First-principles data

compound  symmetry  system  theory  average volume per atom [Å3/atom]
Mg5CdS3Se3  Pmm2, orthorhombic  -  HSE06 hybrid DFT  19.5
LaPdSi  P-6m2, hexagonal  -2.4% uniaxial strain along [1-100]  PET-MAD-S 1.6 (machine-learned potential)  22.2
LuCoPO  P4/nmm, tetragonal  -  GGA-PBEsol  13.4
HfTiNb2Se8  C2/m, monoclinic  -  r2SCAN+D3(BJ)  22.6